Computed values

We ran vdW-DF2 on an atomically thin sheet of MoO2Br2 (molybdenum dibromide dioxide) (space group Cc) (1 layer) and found that its electron affinity is 5.96 eV.
Experimentally, GaN (P63mc) has an ionisation energy of 7.5 eV (p-type; sum of electron affinity and band gap). When the (10-10) surface plane of wurtzite gallium nitride (11.2 Å film) is calculated with HSE06@PBE, the ionisation energy is 6.51 eV.
When an Y atom occupying a Ba lattice site in Ba4KSb3O (space group Fmmm) (1 in 16) is calculated with r2SCAN+D3(BJ) (remark: doubtful: it includes the strain energy of another functional's geometry), the substitution energy E_sub is 0.41 eV.
We ran DFT (PBEsol) on the (11-20) surface plane of MoRu intermetallic (space group P-6m2) (6.8 Å film) and found that its electron work function is 4.24 eV.
When an atomically thin sheet of chromium niobium selenide CrNbSe4 (space group Pmn2_1) (2 layers) is calculated with DFT (PBE), the electron work function is 5.15 eV.
When the magnesium hafnium oxide MgHf2O5 (space group Cmcm) is calculated with DFT (LDA) (remark: doubtful: it includes the strain energy of another functional's geometry), the formation energy per atom is -3.72 eV/atom.
When the (001) surface of W2MoSiGe5 (space group C2) (13.5 Å film) is calculated with revTPSS (remark: doubtful: it includes the strain energy of another functional's geometry), the surface energy γ is 1.55 J m⁻².
We ran DFT (PBE) on the tin telluride Sn3Te2 (space group P2_1/m) and found that its shortest interatomic distance is 3.058 Å.
We ran DFT (r2SCAN) on the (11-20) surface plane of In3As2Sb (space group P3m1) (8.8 Å film) (remark: doubtful: it includes the strain energy of another functional's geometry) and found that its surface energy γ is 0.47 J m⁻².
We ran DFT (PBEsol) on NbTiCN (space group P4/mmm) and found that its minimum optical phonon frequency ω_min at the Γ point (imaginary modes negative) is 235.1 cm⁻¹.
When a neutral vacant Zn site in double perovskite barium zinc tungstate (40-atom cell, from the pure elements) is calculated with DFT (r2SCAN), the ΔEf is 6.64 eV.
We ran DFT (r2SCAN) on the (100) surface of Ru2PSb (space group Pmn21) (6.3 Å film) and found that its electron work function is 4.90 eV.
We ran DFT (PBE) on Sn substituting for In (site 3 of 4) in In4P3As (space group R3m) (1 in 16) (remark: doubtful: it includes the strain energy of another functional's geometry) and found that its substitution energy E_sub is 0.90 eV.
When the (100) surface of Sr2MgB2S6 (space group C2/m) (14.5 Å film) is calculated with RPBE (remark: doubtful: it includes the strain energy of another functional's geometry), the surface energy γ is 0.29 J m⁻².
When a slab cut parallel to the (110) plane of FeRh (iron rhodium) (about 10 Å thick, with Mn for the outermost Fe) is calculated with revPBE, the electron work function is 4.43 eV.
When the indium aluminum gallium sulfide In2AlGaS6 (space group P1) is calculated with PET-OMAD-S (machine-learned potential), the volume is 23.8 A^3/atom.
We ran DFT (PBEsol) on the (100) surface plane of Bi2Se3 (bismuth selenide) (space group Pnma) (11.7 Å film) and found that its electron affinity is 4.36 eV.
We ran hybrid DFT (HSE06) on a F atom occupying an O lattice site (next to 1 Sc and 2 Ta) in ScTaO4 (scandium tantalate) (space group I-4m2) (12.5% F) (remark: doubtful: the moment doesn't fit the electron count, so bands are partly filled on this k-mesh) and found that its theoretical largest Eg near the Fermi energy is 3.519 eV, its theoretical HOMO-LUMO gap is 0.000 eV, its total magnetic moment per cell is 0.770 Bohr magnetons and its largest atomic spin magnetic moment is 0.310 Bohr magnetons.
When a neutral Mg vacancy in Mg4SnSiO8 (space group F-43m) (28-atom cell) is calculated with revTPSS, the theoretical largest Eg near the Fermi energy is 2.478 eV and the theoretical HOMO-LUMO gap is 0.000 eV.
When the (11-20) surface plane of GaInNAs (space group P3m1) (7.6 Å film) is calculated with DFT (LDA) (remark: doubtful: it includes the strain energy of another functional's geometry), the surface energy γ is 0.63 J m⁻².
We ran DFT (PBE) on the (11-20) surface plane of cesium silver gallium chloride Cs2AgGaCl6 (space group P-3m1) (7.4 Å film) and found that its ionisation energy is 5.61 eV.
When Ge2BiSbSe5 (space group Cm) is calculated with DFT (PBE), the crystal density is 5.672 g/cc, the mean distance to the closest neighbouring atom is 2.640 Å, the unit-cell parameter a is 13.26 Å, the b-axis lattice constant is 5.789 Å, the cell parameter along the c axis is 9.341 Å and the cell angle beta (conventional cell) is 134.7 degrees.
When Cd substituting for Al in ScAlN2 (space group Cm) (under +1.5% of biaxial strain in the (10-10) plane ({211} on the underlying cubic axes), 1 in 9) is calculated with PET-OMat-S (machine-learned potential), the substitution energy E_sub is 3.96 eV.
When HfTiO4 (hafnium titanate) (space group I-4m2) is calculated with DFT (PBE), the unit-cell parameter a is 3.911 Å and the cell parameter along the c axis is 10.15 Å.
When the (11-20) surface plane of scandium gallium nitride ScGaN2 (space group P3m1) (8.4 Å film) is calculated with DFT (PBEsol), the surface energy γ is 1.44 J m⁻².
When beta-germanium nitride (space group P6_3/m) is calculated with HSE06@PBE, the theoretical bandgap energy is 3.43 eV.
We ran PBE+D3(BJ) on the hafnium zirconium selenide Hf2ZrSe6 (space group P-3m1) and found that its theoretical HOMO-LUMO gap is 0.145 eV.
When a neutral vacant Al site in zincblende aluminum antimonide (32-atom cell, Al-rich) is calculated with vdW-DF (remark: doubtful: it includes the strain energy of another functional's geometry), the ΔEf is 2.25 eV.
When an atomically thin sheet of SnSSe (space group P2/m) (3 layers) is calculated with PBE0, the electron affinity is 4.83 eV.
When SnGeS4 (space group I4_1/a) is calculated with PBE+D3(BJ) (remark: doubtful), the static dielectric constant is 10.5.
When face-centered cubic aluminum is calculated with DFT (PBEsol), the density of electronic states g(E) within roughly 0.4 eV on either side of the Fermi level is 0.406 states/eV per atom.
We ran DFT (PBE) on a neutral vacant Zr site in β-zirconium monosilicide (space group Cmcm) (24-atom cell, Zr-rich) and found that its ΔEf is 3.80 eV.